First-principles data

We ran LDA on SrAu<sub>2</sub>Si<sub>2</sub> (space group I4/mmm) (constrained to the SrCu<sub>2</sub>Si<sub>2</sub> lattice) and found that its density of states N(E) averaged over approximately E<sub>F</sub> ± 0.2 eV is 0.259 states/eV per atom. When IrNiCu (space group I4mm) (at 10 GPa) is calculated with LDA, the density of states N(E) averaged over approximately E<sub>F</sub> ± 0.2 eV is 1.182 states/eV per atom and the Fermi velocity averaged over the Fermi surface is 2.879 10⁵ m/s. When Sr3CuAg2As3 (space group R32) (-3% biaxial strain in the (10-10) plane) is calculated with HSE12s, the density of states N(E) averaged over approximately E<sub>F</sub> ± 0.2 eV is 0.051 states/eV per atom, the E(ε) − E(0) is 16.64 meV atom⁻¹ and the half-trace of the in-plane stress tensor (compression negative) is -3.820 GPa. When TiPd5P (space group P4/mmm) is calculated with HISS, the density of states N(E) averaged over approximately E<sub>F</sub> ± 0.2 eV is 0.377 states/eV per atom. We ran BLYP on CdSnAsSb (space group R3m) (+1.5% uniaxial strain along [0001]) and found that its density of states N(E) averaged over approximately E<sub>F</sub> ± 0.2 eV is 0.101 states/eV per atom, its E(ε) − E(0) is 1.201 meV atom⁻¹ and its uniaxial tensile stress (negative in compression) is 0.702 GPa. When HfMoS<sub>3</sub>Te (space group P3m1) is calculated with rVV10 (remark: doubtful: two programs disagree under rVV10), the density of states N(E) averaged over approximately E<sub>F</sub> ± 0.2 eV is 0.650 states/eV per atom. When BaZn<sub>2</sub>GeSn (space group I4mm) is calculated with LDA, the density of states N(E) averaged over approximately E<sub>F</sub> ± 0.2 eV is 0.231 states/eV per atom. When B<sub>4</sub>N<sub>3</sub>As (space group P3m1) ((0001)-plane biaxial strain: +2.4%, cell clamped out of plane) is calculated with SCAN, the density of states N(E) averaged over approximately E<sub>F</sub> ± 0.2 eV is 0.111 states/eV per atom. When ZrSnSe<sub>3</sub>Te (space group P3m1) is calculated with SCAN, the density of states N(E) averaged over approximately E<sub>F</sub> ± 0.2 eV is 0.190 states/eV per atom. When MnFeZn<sub>2</sub> (space group Fm-3m) is calculated with r2SCAN, the density of states N(E) averaged over approximately E<sub>F</sub> ± 0.2 eV is 0.499 states/eV per atom, the Fermi velocity averaged over the Fermi surface is 5.097 10⁵ m/s, the spin polarization ratio near the Fermi energy is -38.49 % and the largest single-site spin moment (m<sub>max</sub>) is 3.692 Bohr magnetons. We ran HSE12s on Ca<sub>2</sub>La<sub>4</sub>CoNi<sub>3</sub> (space group Cm) (-2% (001) biaxial strain) and found that its density of states N(E) averaged over approximately E<sub>F</sub> ± 0.2 eV is 0.731 states/eV per atom, its E(ε) − E(0) is 5.961 meV atom⁻¹ and its half-trace of the in-plane stress tensor (compression negative) is -1.805 GPa. When Nb<sub>2</sub>CuCS<sub>2</sub> (space group P3m1) is calculated with TPSS, the density of states N(E) averaged over approximately E<sub>F</sub> ± 0.2 eV is 0.286 states/eV per atom. When Ag2CdPbTe4 (space group I-42m) is calculated with HSE06, the density of states N(E) averaged over approximately E<sub>F</sub> ± 0.2 eV is 0.040 states/eV per atom. When trigonal barium disilicide (under uniaxial strain of -2.4% in the [11-20] direction) is calculated with LDA, the density of states N(E) averaged over approximately E<sub>F</sub> ± 0.2 eV is 0.343 states/eV per atom, the Fermi velocity averaged over the Fermi surface is 6.052 10⁵ m/s, the E(ε) − E(0) is 3.999 meV atom⁻¹ and the uniaxial tensile stress (negative in compression) is -2.382 GPa. When BaCaAu<sub>4</sub>Si<sub>4</sub> (space group Cmmm) is calculated with SCAN, the density of states N(E) averaged over approximately E<sub>F</sub> ± 0.2 eV is 0.338 states/eV per atom. When Mo<sub>3</sub>AlGa<sub>2</sub>Sb<sub>3</sub> (space group Fmm2) (-2.4% (100) biaxial strain) is calculated with r2SCAN, the density of states N(E) averaged over approximately E<sub>F</sub> ± 0.2 eV is 0.096 states/eV per atom, the E(ε) − E(0) is 25.16 meV atom⁻¹ and the half-trace of the in-plane stress tensor (compression negative) is -10.43 GPa. We ran HSE06 on NbAg<sub>2</sub>Cu (space group P4/mmm) and found that its density of states N(E) averaged over approximately E<sub>F</sub> ± 0.2 eV is 0.301 states/eV per atom, its spin polarization ratio near the Fermi energy is -17.19 % and its largest single-site spin moment (m<sub>max</sub>) is 2.033 Bohr magnetons. When unstrained MnPd (P4/mmm) is measured, the ordered moment is 4.4 μB (for Mn, neutron diffraction). When B2 MnPd (space group Pm-3m) (+2% (110) biaxial strain) is calculated with PBEsol (remark: not the ground state), the density of states N(E) averaged over approximately E<sub>F</sub> ± 0.2 eV is 0.568 states/eV per atom, the spin polarization ratio near the Fermi energy is -52.58 %, the largest single-site spin moment (m<sub>max</sub>) is 3.974 Bohr magnetons and the half-trace of the in-plane stress tensor (compression negative) is 4.381 GPa. We ran LDA on TiRuW<sub>2</sub>N<sub>4</sub> (space group Pmm2) and found that its density of states N(E) averaged over approximately E<sub>F</sub> ± 0.2 eV is 0.466 states/eV per atom. When HfRuRhGa (space group F-43m) (+4.5% biaxial strain in the (001) plane) is calculated with r2SCAN, the density of states N(E) averaged over approximately E<sub>F</sub> ± 0.2 eV is 0.169 states/eV per atom, the Fermi velocity averaged over the Fermi surface is 3.831 10⁵ m/s, the E(ε) − E(0) is 68.94 meV atom⁻¹ and the half-trace of the in-plane stress tensor (compression negative) is 15.32 GPa. We ran PBEsol on SnGe<sub>5</sub> (space group Imm2) (+3% (010) biaxial strain) and found that its density of states N(E) averaged over approximately E<sub>F</sub> ± 0.2 eV is 0.066 states/eV per atom, its E(ε) − E(0) is 17.55 meV atom⁻¹ and its half-trace of the in-plane stress tensor (compression negative) is 3.569 GPa. We ran LDA+SOC on TaNb2Mo5 (space group I4/mmm) and found that its density of states N(E) averaged over approximately E<sub>F</sub> ± 0.2 eV is 0.518 states/eV per atom. We ran rSCAN on rhombohedral nickel subsulphide and found that its density of states N(E) averaged over approximately E<sub>F</sub> ± 0.2 eV is 0.398 states/eV per atom. When In<sub>6</sub>Al<sub>2</sub>O (space group Fm-3m) (constrained to the Sc<sub>6</sub>Al<sub>2</sub>O lattice) is calculated with vdW-DF-cx (remark: doubtful), the density of states N(E) averaged over approximately E<sub>F</sub> ± 0.2 eV is 0.415 states/eV per atom.